First-principles data

Formula, Symmetry, Case, Functional, Result
Ru4Rh5, I4/mmm, (411) surface, r²SCAN, work function Φ 4.8 eV
SbSeBr, Pnma, (301) surface, r2SCAN+rVV10, surface energy σ 0.2 J/m2
GeCl, R-3m, -, r2SCAN+D4, formation enthalpy -0.7 eV per atom
MoGeSi, P4/nmm, (001) surface, r²SCAN, surface energy σ 1.5 J/m2